First-principles data

crystal; system; functional; remark; largest pinhole diameter after desorption of the least strongly bound molecule [Å]; van der Waals surface coverage; diameter of the largest opening between the molecules [Å]; mean vertical distance from the surface to the molecules' topmost atoms [Å]
disordered RuO2/Ru(0001) with 3.8 OH nm⁻², a stand-in for ruthenium's native oxide; full inhibitor layer of pyridine (bound by pyridine → pyridine*), 1.57 nm² supercell, coverage of 1.9 molecules/nm²; r²SCAN+rVV10; "one more molecule would fit; one patch of a glass that a learned potential made"; 7.8; 0.42; 6.2; 4.4
bare (110) face of tungsten; full inhibitor layer of 1,2-ethanedithiol (bound by ethanedithiol → C2H5S2* + ½ H2), 1.48 nm² supercell, coverage of 3.4 molecules/nm²; r²SCAN+rVV10; a denser layer of further products may form; 2.7; 0.90; 2.0; 4.3
clean c-TaN(100), distorted; full inhibitor layer of bis(dimethylamino)dimethylsilane (bound by SiMe2(NMe2)2 → SiC4H12N* + C2H6N*), 1.54 nm² supercell, coverage of 1.3 molecules/nm²; r²SCAN+rVV10; its electronic state is in doubt; 6.9; 0.80; 3.5; 4.0